{"formula": "CoPdNi₂", "sg": "No. 160", "xc": "PET-OMat-S (machine-learned potential)", "elastic tensor component C44 [GPa]": 66.18, "VRH Poisson's ratio": 0.313, "v_L (polycrystal) [km/s]": 5.519, "shear sound speed (polycrystalline) [km/s]": 2.879, "Debye temperature from elastic constants [K]": 417.7}
{"formula": "La₃AgAl₃Ge₂", "sg": "No. 189", "xc": "SevenNet-0 (machine-learned potential)", "elastic tensor component C44 [GPa]": 24.19, "VRH Poisson's ratio": 0.423, "v_L (polycrystal) [km/s]": 3.430, "shear sound speed (polycrystalline) [km/s]": 1.253, "Debye temperature from elastic constants [K]": 148.4}
{"formula": "Ir₂PdSi₂", "sg": "No. 127", "xc": "SevenNet-0 (machine-learned potential)", "elastic tensor component C44 [GPa]": 29.14, "VRH Poisson's ratio": 0.436, "v_L (polycrystal) [km/s]": 4.738, "shear sound speed (polycrystalline) [km/s]": 1.597, "Debye temperature from elastic constants [K]": 224.1}
{"formula": "MgNb₂Ir₃", "sg": "No. 123", "xc": "PET-OMAD-S (machine-learned potential)", "elastic tensor component C44 [GPa]": 104.0, "VRH Poisson's ratio": 0.332, "v_L (polycrystal) [km/s]": 4.620, "shear sound speed (polycrystalline) [km/s]": 2.318, "Debye temperature from elastic constants [K]": 311.3}
{"formula": "NaCuC2", "sg": "P4/mmm", "xc": "MACE-MPA-0 (machine-learned potential)", "elastic tensor component C44 [GPa]": 5.60, "VRH Poisson's ratio": 0.273}
{"formula": "La3Rh2CuIn3", "sg": "P-62m", "xc": "PET-OMAD-S (machine-learned potential)", "elastic tensor component C44 [GPa]": 42.86, "VRH Poisson's ratio": 0.369, "v_L (polycrystal) [km/s]": 3.516, "shear sound speed (polycrystalline) [km/s]": 1.603, "Debye temperature from elastic constants [K]": 191.0}
{"formula": "CoPtCu₂", "sg": "No. 119", "xc": "MACE-MPA-0 (machine-learned potential)", "elastic tensor component C44 [GPa]": 91.44, "VRH Poisson's ratio": 0.337, "v_L (polycrystal) [km/s]": 4.438, "shear sound speed (polycrystalline) [km/s]": 2.200, "Debye temperature from elastic constants [K]": 314.8}
{"formula": "Zr₄PtGa", "sg": "No. 97", "xc": "PET-OMat-S (machine-learned potential)", "elastic tensor component C44 [GPa]": 38.22, "VRH Poisson's ratio": 0.385, "v_L (polycrystal) [km/s]": 4.134, "shear sound speed (polycrystalline) [km/s]": 1.788, "Debye temperature from elastic constants [K]": 219.9}